{"formula": "cubic RhAl (rhodium aluminide)", "sg": "Pm-3m, #221", "case": "randomly placed Si atoms on Al sites, 2.8 per 100 lattice sites, or 6% of the Al sites", "xc": "PBEsol", "typical nearest-neighbour Si–Si separation [Å]": 4.35, "typical separation of Si from its nearest Al neighbour [Å]": 2.98, "typical separation of Si from its nearest Rh neighbour [Å]": 2.51, "typical nearest-neighbour Al–Al separation [Å]": 2.95, "typical separation of Al from its nearest Rh neighbour [Å]": 2.57, "typical nearest-neighbour Rh–Rh separation [Å]": 2.97}